DFT results

Nb1 Pt2 (#71), (100) surface, film thickness 4.2 Å | HSE03+SOC | calculated bandgap 0.00 eV
Ag1 Zn4 (#139) | PET-OMat-S (machine-learned potential) | elastic stiffness coefficient c44 9.94 GPa | Poisson's ratio (Hill) 0.414 | polycrystalline P-wave velocity 3.298 km/s | transverse sound velocity vt of the polycrystalline aggregate 1.261 km/s | Debye temperature derived from elastic moduli 170.6 K
B2 Nb1 Ni1 (#62), substitutional aluminum on the nickel site, Al doping level: 12.5% | r2SCAN meta-GGA | DOS within ~0.4 eV of EF 0.347 states/eV per atom
Cu1 S1 Sc2 (#63), (110) surface, film thickness 10.5 Å | r²SCAN+D3(BJ)-ATM | calculated bandgap 0.00 eV
Cu1 Pt2 Zn1 (#166), (11-20) surface, film thickness 5.5 Å | r2SCAN meta-GGA | average nearest-neighbor distance 2.542 angstrom | slab thickness between the outermost nuclei 4.351 angstrom | shortest interatomic distance 2.504 angstrom
NpAs2 (neptunium diarsenide) (#129), neutral neptunium-site vacancy, periodic cell with 24 atoms | DFT (PBEsol) | DOS within ~0.4 eV of EF 1.828 states/eV per atom | electron spin polarization in an energy window around EF 66.93 % | maximum site-projected spin moment 2.709 μB
Cl3 H2 I1 La2 (#156), neutral fluorine in an interstitial position, periodic cell with 32 atoms | optPBE-vdW (remark: doubtful: the moment doesn't fit the electron count, so bands are partly filled on this k-mesh) | total spin magnetic moment of the cell 0.776 μB | maximum site-projected spin moment 0.156 μB
Mo5 Ta1 (#164) | HSE06 hybrid DFT (remark: doubtful: it includes the strain energy of another functional's geometry) | E_form -0.09 eV/atom
Au1 Mg2 Sr1 (#63), (110) surface, film thickness 8.2 Å | BEEF-vdW (remark: doubtful) | DOS within ~0.2 eV of EF 0.805 states/eV per atom
Ag4 Ga3 La2 Zn1 (#115), neutral lanthanum-site vacancy, periodic cell with 30 atoms | r2SCAN meta-GGA | DOS within ~0.4 eV of EF 0.578 states/eV per atom
Br3 F1 Pd1 Tl2 (#38), substitutional sulfur on the bromine site (site 1 of 2), 1/12 substitution | r²SCAN+rVV10 (remark: doubtful) | calculated largest energy gap near the Fermi level 0.389 eV
ordered AlP0.8Sb0.2 (#82), (100) surface, film thickness 17.7 Å | r2SCAN meta-GGA | CBM depth below vacuum 4.30 eV
Bi1 Fr3 (#139) | HSE06 hybrid DFT (remark: doubtful: the gap is so narrow that the bands may be crossed or inverted) | calculated bandgap 0.04 eV
Sc4TaN5 (Immm) | r2SCAN meta-GGA | unit cell dimension a 3.157 angstrom | b 4.452 angstrom | unit-cell edge length c 15.86 angstrom | crystallographic density Dx 6.418 g cm⁻³ | average nearest-neighbor distance 2.218 angstrom | average distance d_avg from N to the 6 nearest atoms 2.234 angstrom
Cu1 Sb1 Se1 (#198) | DFT-LDA | DOS within ~0.4 eV of EF 0.472 states/eV per atom
alpha-iron, substitutional palladium, Pd doping level: 6.25% | DFT (PBEsol) | DOS within ~0.4 eV of EF 0.955 states/eV per atom | electron spin polarization in an energy window around EF 13.69 % | total spin magnetic moment of the cell 34.88 μB | maximum site-projected spin moment 2.400 μB
ordered BaIn0.5Ga3.5 (#115), neutral oxygen in an interstitial position, 30-atom simulation cell, with respect to the elemental phases | r2SCAN meta-GGA | E_f -2.95 eV
Cu1 Hf5 Rh4 (#123) | PET-MAD-S 1.6 (machine-learned potential) | elastic stiffness coefficient c44 37.44 GPa | Poisson's ratio (Hill) 0.413 | polycrystalline P-wave velocity 3.762 km/s | transverse sound velocity vt of the polycrystalline aggregate 1.451 km/s | Debye temperature derived from elastic moduli 189.7 K
Ti2Nb3Ru5 (C2/m), (100) surface, 12.9 Å film | HSE06 hybrid DFT (remark: doubtful: it includes the strain energy of another functional's geometry) | surface energy σ 2.58 J m-2
SrLa2O4 (Cmcm), Ba substituting for La, 25% Ba | r2SCAN meta-GGA (remark: doubtful: the cells may differ in a second way, such as a distortion that only some of them made, so their differences needn't come from the stated change) | maximum site-projected spin moment 0.472 μB
Ca2RhAl3 (P63/mmc), neutral Ca vacancy, 36-atom cell | HSE06 hybrid DFT | DOS within ~0.4 eV of EF 0.428 states/eV per atom
LiSr3Ru2O9 (P-3), Ca substituting for Sr (site 1 of 2), 1 in 9 | r²SCAN+SOC | DOS within ~0.4 eV of EF 0.573 states/eV per atom
MgGe2O3 (C2/m) | r²SCANh | median optical transition energy E_med 6.878 eV
ordered Cs0.5Rb1.5CdSnTe4 (#16) | PET-MAD-S 1.6+D3(BJ) (machine-learned potential) | cell volume per atom 36.6 Å³/atom